{"formula": "reaction RuI* → Ru* + I* on Ru/Si-terminated CsCl-type RuSi(110)", "xc": "harmonic transition-state theory on RPBE//rev-vdW-DF2", "log10 kf(200 °C) in s⁻¹": 7.3, "log10 kf(300 °C) in s⁻¹": 8.1, "log10 kf(400 °C) in s⁻¹": 8.8, "log10 of the reverse rate coefficient in s⁻¹ per surface site at 300 °C, for unit coverages of the reacting species": 10.9}